DFT results

DFT-PBEsol gives AuCa2In3 [Cm] a bulk modulus B of 53 GPa.